First-principles data

## B2 IrAl (110), 10.6 Å thick film
DFT (PBE) results
remark: doubtful: it includes the strain energy of another functional's geometry
surface energy γ: 1.9 J/m²

## Ta2WS6, isolated sheet
PET-MAD-S 1.6 (machine-learned potential) results
remark: doubtful: the cell and its end members may not have kept one structure
mixing enthalpy ΔH_mix with respect to WS2 and TaS2 in the same 2D structure: -8.660 meV per atom